derived from r2SCAN and from AFQMC on cohesion (with the RPA's size correction) gives layered hexagonal MgMoN2 an AFQMC cohesive energy density of 0.573 eV/Å³.
derived from r2SCAN and from AFQMC on cohesion (with the RPA's size correction) predicts that B2MgO6Si [R-3, No. 148] has an AFQMC cohesive energy density of 0.773 eV/Å³.